DFT results

Task: estimate the r²SCAN+SOC result for Zn substituting for In in Y2IrIn (P4/mmm) (1 in 8) (remark: doubtful: it includes the strain energy of another functional's geometry).
Answer: substitution energy 0.6 eV

Task: estimate the r²SCAN-L result for S substituting for C (site 2 of 4) in Zr6NbMoC8 (C2/m) (1 in 24) (remark: doubtful: it includes the strain energy of another functional's geometry).
Answer: substitution energy -0.9 eV

Task: estimate the DFT (PBEsol) result for Zr substituting for Hf in Hf2S (P-3m1) (1 in 18).
Answer: substitution energy -0.2 eV

Q: What does WC give for Sb$_{\mathrm{P}}$ in Al$_2$BP$_2$As (I-4m2) (1/18 substitution) (remark: doubtful: it includes the strain energy of another functional's geometry)?
A: The substitution energy is 1.2 eV.